Computed values

When a Si atom (bonded to 3 Si at 2.36 to 2.43 Å; 2.1 Å from the defect's centre; 7.5 Å into the Si from the other interface) at a Si vacancy (charge -2; 7.5 Å into the Si from the interface) in a stack of coherent Si0.75Ge0.25/Si(001) heterostructure with Si0.75Ge0.25 strained to the substrate is calculated with HSE06 ΔSCF (remark: atoms' shifts narrowly missed their lab check; one small model of the interface; the frozen core made Si's shifts 12% too large in test molecules; includes this model's interface dipole), the core-level Si 2p binding-energy shift (relative to the mean line inside the Si0.75Ge0.25 without the defect) is -0.94 eV.

When a Si atom (bonded to 1 F at 1.59 Å, 1 O at 1.64 Å and 2 Si at 2.33 to 2.37 Å; bonded to the added F; 0.8 Å into the Si from the interface) at a regular Si-Si bond with added 2 F (charge 0; 1.1 Å into the amorphous SiO2 from the interface) in a stack of SiO2 on Si(001) is calculated with HSE06 ΔSCF (remark: atoms' shifts narrowly missed their lab check; one small model of the interface; atoms move off their sites; the frozen core made Si's shifts 12% too large in test molecules), the core-level Si 2p binding-energy shift (relative to the same atom without the defect) is 0.99 eV.